Calculated properties

Within G0W0@r²SCAN + r²SCAN relaxation energies, a Re(Zr) center in hafnium zirconate (P2_1) (ordered alloy) (remark: spin-orbit coupling matters here, and is left out; less sure for a partly filled d or f shell; the host's gap may be too narrow; not converged with the cell's size; not checked against measurements) is found to have a (+2/+3) thermodynamic transition level above the valence band edge of 1.56 eV.